We ran r2SCAN+rVV10 on Pbca HfO2 doped with 6.25% Sn on the cation sublattice plus 1.56% uncompensated vacancies on the O sublattice (fully relaxed Hf30Sn2O63 supercell, one special quasi-random structure) (remark: not checked against measurements) and found that its pseudocubic short-axis length is 4.982 angstrom, its intermediate pseudo-cubic cell parameter is 5.059 angstrom and its longest pseudocubic lattice parameter is 5.224 angstrom. We ran r2SCAN+rVV10 on the tetragonal polymorph of ZrO2 (P42/nmc) (in-plane cell vectors of the polar phase's (101) plane scaled by 0% biaxial strain, own orientation of lowest energy) (remark: not checked against measurements) and found that its pseudocubic short-axis length is 5.061 angstrom, its intermediate pseudo-cubic cell parameter is 5.090 angstrom and its longest pseudocubic lattice parameter is 5.212 angstrom. We ran DFT-LDA on monoclinic (P21/c) HfO2 with Ti on 25% of the cation sites (stress-free, one quasi-random Hf24Ti8O64 cell) (remark: not checked against measurements) and found that its pseudocubic short-axis length is 4.971 angstrom, its intermediate pseudo-cubic cell parameter is 5.072 angstrom and its longest pseudocubic lattice parameter is 5.163 angstrom. We ran GGA-PBEsol on polar orthorhombic Hf0.5Zr0.5O2 (space group 29) with cation-site Al at 6.25% and compensating O vacancies on 1.56% of the O sublattice (in-plane lattice fixed to the polar phase's (001) plane at 0% biaxial strain, most stable orientation of this phase, one Hf15Zr15Al2O63 special quasirandom structure) (remark: not checked against measurements) and found that its pseudocubic short-axis length is 5.014 angstrom, its intermediate pseudo-cubic cell parameter is 5.045 angstrom and its longest pseudocubic lattice parameter is 5.230 angstrom. We ran r2SCAN+rVV10 on germanium-doped tetragonal-phase Hf0.5Zr0.5O2 (P42/nmc), doping level 6.25% of cation sites (in-plane lattice fixed to the polar phase's (111) plane at -2% biaxial strain, most stable orientation of this phase, one Hf15Zr15Ge2O64 special quasirandom structure) (remark: not checked against measurements; the tetragonal cell is distorted, and is tetragonal only on average) and found that its pseudocubic short-axis length is 5.050 angstrom, its intermediate pseudo-cubic cell parameter is 5.058 angstrom and its longest pseudocubic lattice parameter is 5.211 angstrom. We ran r2SCAN meta-GGA on polar orthorhombic (Pca21) Hf0.5Zr0.5O2 with Y on 6.25% of the cation sites and compensating vacancies on 1.56% of the O sites (clamped to the polar phase's (111) plane at -3% biaxial strain, in its own lowest orientation, one quasi-random Hf15Zr15Y2O63 cell) (remark: not checked against measurements) and found that its pseudocubic short-axis length is 5.032 angstrom, its intermediate pseudo-cubic cell parameter is 5.068 angstrom and its longest pseudocubic lattice parameter is 5.203 angstrom. When Gd/Nb co-substituted HfO2 (monoclinic, P21/c) with cation fractions of 3.12% and 3.12%, respectively (fully relaxed Hf30GdNbO64 supercell, one special quasi-random structure) is calculated with HSE06 hybrid DFT (remark: not checked against measurements), the pseudocubic short-axis length is 5.135 angstrom, the intermediate pseudo-cubic cell parameter is 5.181 angstrom and the longest pseudocubic lattice parameter is 5.310 angstrom. When tetragonal (P42/nmc) HfO2 with Sr on 3.12% of the cation sites and compensating vacancies on 1.56% of the O sites (clamped to the polar phase's (001) plane at -2% biaxial strain, in its own lowest orientation, one quasi-random Hf31SrO63 cell) is calculated with r2SCAN meta-GGA (remark: not checked against measurements; the tetragonal cell is distorted, and is tetragonal only on average), the pseudocubic short-axis length is 4.935 angstrom, the intermediate pseudo-cubic cell parameter is 5.154 angstrom and the longest pseudocubic lattice parameter is 5.162 angstrom. We ran r2SCAN+rVV10 on Dy-substituted m-phase HfO2 (P21/c) with a Dy cation fraction of 18.8% and a compensating O-vacancy fraction of 4.69% (fully relaxed Hf26Dy6O61 supercell, one special quasi-random structure) (remark: not checked against measurements) and found that its pseudocubic short-axis length is 5.174 angstrom, its intermediate pseudo-cubic cell parameter is 5.202 angstrom and its longest pseudocubic lattice parameter is 5.313 angstrom. When Sc-doped, O-deficient tetragonal HfO2 (P42/nmc) with Sc on 6.25% of cation sites and compensating vacancies on 1.56% of O sites (in-plane lattice fixed to the polar phase's (111) plane at +1% biaxial strain, most stable orientation of this phase, one Hf30Sc2O63 special quasirandom structure) is calculated with r2SCAN meta-GGA (remark: not checked against measurements; the tetragonal cell is distorted, and is tetragonal only on average), the pseudocubic short-axis length is 5.058 angstrom, the intermediate pseudo-cubic cell parameter is 5.112 angstrom and the longest pseudocubic lattice parameter is 5.175 angstrom. We ran r2SCAN meta-GGA on tetragonal (P42/nmc) ZrO2 with Lu on 6.25% of the cation sites and compensating vacancies on 1.56% of the O sites (clamped to the polar phase's (001) plane at -2% biaxial strain, in its own lowest orientation, one quasi-random Zr30Lu2O63 cell) (remark: not checked against measurements) and found that its pseudocubic short-axis length is 4.981 angstrom, its intermediate pseudo-cubic cell parameter is 5.143 angstrom and its longest pseudocubic lattice parameter is 5.183 angstrom. When antipolar Pbca-HfO2 with 3.12% of the host cations replaced by magnesium and 1.56% of the oxygen sites left vacant to compensate (in-plane lattice fixed to the polar phase's (111) plane at +2% biaxial strain, most stable orientation of this phase, one Hf31MgO63 special quasirandom structure) is calculated with r2SCAN+rVV10 (remark: not checked against measurements), the pseudocubic short-axis length is 5.047 angstrom, the intermediate pseudo-cubic cell parameter is 5.091 angstrom and the longest pseudocubic lattice parameter is 5.268 angstrom. We ran HSE06 hybrid DFT on tetragonal (P42/nmc) ZrO2 co-doped with 6.25 at.% Al and 6.25 at.% V (cation basis) (fully relaxed Zr28Al2V2O64 supercell, one special quasi-random structure) (remark: not checked against measurements; the tetragonal cell is distorted, and is tetragonal only on average) and found that its pseudocubic short-axis length is 5.060 angstrom, its intermediate pseudo-cubic cell parameter is 5.075 angstrom and its longest pseudocubic lattice parameter is 5.218 angstrom. We ran GGA-PBEsol on tetragonal (P42/nmc) ZrO2 with Ce on 12.5% of the cation sites (clamped to the polar phase's (001) plane at +2% biaxial strain, in its own lowest orientation, one quasi-random Zr28Ce4O64 cell) (remark: not checked against measurements; the tetragonal cell is distorted, and is tetragonal only on average) and found that its pseudocubic short-axis length is 5.171 angstrom, its intermediate pseudo-cubic cell parameter is 5.204 angstrom and its longest pseudocubic lattice parameter is 5.395 angstrom. We ran GGA-PBEsol on 6.25 cat.% Y-doped tetragonal HfO2 (P42/nmc) with 1.56% compensating plus 3.12% uncompensated vacancies on the O sites (fully relaxed Hf30Y2O61 supercell, one special quasi-random structure) (remark: not checked against measurements) and found that its pseudocubic short-axis length is 5.063 angstrom, its intermediate pseudo-cubic cell parameter is 5.063 angstrom and its longest pseudocubic lattice parameter is 5.143 angstrom. We ran r2SCAN+rVV10 on centrosymmetric orthorhombic (Pbcn) Hf0.5Zr0.5O2 with In dopants on 6.25% and Ta dopants on 6.25% of the metal sites (fully relaxed Hf14Zr14In2Ta2O64 supercell, one special quasi-random structure) (remark: not checked against measurements) and found that its pseudocubic short-axis length is 4.934 angstrom, its intermediate pseudo-cubic cell parameter is 5.205 angstrom and its longest pseudocubic lattice parameter is 5.705 angstrom.